First-principles data

Calculations on MoCl5 adsorbed on a full inhibitor layer of butanethiol (bound by BuSH + OH* → C4H9S* + H2O; 3.8 per nm²), less one molecule per cell, on OH-terminated disordered RuO2 layer on Ru(0001) at 3.8 OH/nm², modelling native ruthenium oxide (1.57 nm² supercell) with transition-state theory on rev-vdW-DF2//r2SCAN+rVV10 (remark: not checked against measurements; it binds more strongly between the inhibitors; its electronic state is in doubt; one patch of a glass that a learned potential made; rates may be too high at low temperature; the adsorbed precursor is ionized, so this holds only at about one per cell; the reference layer relaxed to a lower form; with estimated vibrations) yield an E_a(molecular desorption, 400 °C) in the Arrhenius rate law of 0.85 eV, a log10 of the rate constant for non-dissociative desorption in s⁻¹ at 250 °C of 8.6, a log10 of the rate constant for non-dissociative desorption in s⁻¹ at 400 °C of 10.5 and a log10 of the rate constant for non-dissociative desorption in s⁻¹ at 550 °C of 11.6.

Calculations on HfCl4 adsorbed on a full inhibitor layer of aniline (bound by aniline → C6H6N* + ½ H2; 3.5 per nm²), less one molecule per cell, on (110) face of tungsten with a half monolayer of atomic oxygen adsorbed in threefold hollow positions (2×1 periodicity) (1.70 nm² supercell) with transition-state theory on r2SCAN+rVV10 (remark: not checked against measurements; the inhibitors move aside, over an unknown barrier; with estimated vibrations) yield an E_a(molecular desorption, 250 °C) in the Arrhenius rate law of 0.79 eV, a log10 of the prefactor of molecular desorption in s⁻¹ at 250 °C of 17.2, a log10 of the rate constant for non-dissociative desorption in s⁻¹ at 150 °C of 7.8, a log10 of the rate constant for non-dissociative desorption in s⁻¹ at 250 °C of 9.6 and a log10 of the rate constant for non-dissociative desorption in s⁻¹ at 350 °C of 10.8.

With transition-state theory on r2SCAN+rVV10, we obtain for bis(ethylcyclopentadienyl)ruthenium adsorbed on hydroxylated (0001) surface of hexagonal La2O3 with 10.0 OH groups per nm² (1.20 nm² supercell) (remark: not checked against measurements; the slab has a lower form; the surface has many forms, and lower ones may exist) an E_a(molecular desorption, 250 °C) in the Arrhenius rate law of 0.89 eV, a log10 of the prefactor of molecular desorption in s⁻¹ at 250 °C of 17.7, a log10 of the rate constant for non-dissociative desorption in s⁻¹ at 150 °C of 7.1, a log10 of the rate constant for non-dissociative desorption in s⁻¹ at 250 °C of 9.2, a log10 of the rate constant for non-dissociative desorption in s⁻¹ at 350 °C of 10.5 and a log10 of the rate constant for non-dissociative desorption in s⁻¹ at 450 °C of 11.5.

With transition-state theory on optB88-vdW//r2SCAN+rVV10, we obtain for tetrakis(dimethylamido)hafnium adsorbed on a full inhibitor layer of (3-aminopropyl)triethoxysilane (bound by APTES + H* → SiC7H18NO2* + C2H6O; 1.7 per nm²) on amorphous HfO2 with 6.7 OH/nm² (1.19 nm² supercell) (remark: not checked against measurements; one patch of a glass that a learned potential made; with estimated vibrations) an E_a(molecular desorption, 250 °C) in the Arrhenius rate law of 1.08 eV, a log10 of the rate constant for non-dissociative desorption in s⁻¹ at 150 °C of 6.2, a log10 of the rate constant for non-dissociative desorption in s⁻¹ at 250 °C of 8.7 and a log10 of the rate constant for non-dissociative desorption in s⁻¹ at 350 °C of 10.3.